Simulation summary

Task: estimate the r2SCAN result for BaGeInPd2 [P4/nmm, No. 129].
Answer: electrons per atom (filled shells, Ba 5p) 6.0, band centre from the Fermi level (filled shells, Ba 5p) -13.46 eV, electrons per atom (filled shells, Pd 4d) 9.4, band centre from the Fermi level (filled shells, Pd 4d) -3.19 eV, electrons per atom (filled shells, In 5s) 1.3 and band centre from the Fermi level (filled shells, In 5s) -5.44 eV

Task: estimate the r2SCAN result for F6HgSb [P42/mcm, No. 132].
Answer: nearest neighbours (Sb–F) 1.90 Å and nearest neighbours (Hg–F) 2.55 Å